First-principles data

At the r2SCAN ΔSCF level, a Zn atom (neighbours O at 1.93, 1.95 and 1.99 Å; H at 1.72 Å; nearest metal Zn at 2.85 Å; 1.72 Å from the defect) at an O vacancy holding one H (charge -1; as H on metal; the missing O was bonded to 2 In and 2 Zn; nearest metals Zn at 2.1 Å, In at 2.2 Å, In at 2.3 Å, Zn at 2.3 Å and Ga at 3.4 Å) in low-density amorphous structure of InGaZnO4 at 5.24 grams per cubic centimetre (remark: not checked against measurements; a learned potential made the glass; it may ionize in a larger cell; metals trap two of the electrons, and in HSE06 such forms are almost never as stable as charge +1; without the cell's charged background, about 0.2 eV higher per unit of positive charge) shows a XPS chemical shift ΔEb of the Zn 2p level relative to its mean in the defect-free film of -0.13 eV.